Computed values

Q: What does HSE06 hybrid DFT give for Na2SrCaMg2Si2N6 [C2]?
A: The average electron effective mass is 0.37 m₀.

Q: What does vdW-DF give for CuBiS2 [I-42d]?
A: The ΔH<sub>f</sub> is -0.31 eV per atom.
Experiment gives CuBiS2 (Pnma) a formation enthalpy of -138.2 kJ/mol (298 K, EMF).

Task: estimate the r2SCAN meta-GGA result for TiGa<sub>2</sub> [Cmmm, orthorhombic] (-2.4% uniaxial strain along [010]).
Answer: lattice parameter along the a axis 3.874 Å, length of lattice vector b 11.85 Å, c 3.986 Å, density 6.800 g/cm³, average nearest-neighbor distance ⟨d<sub>NN</sub>⟩ 2.643 Å and minimum first-shell distance around Ti 2.653 Å

Q: What does SevenNet-l3i5 (machine-learned potential) give for Y<sub>2</sub>PdZn [P4/mmm, tetragonal]?
A: The lowest ω<sub>opt</sub>(Γ) (< 0 if imaginary) is 72.03 1/cm.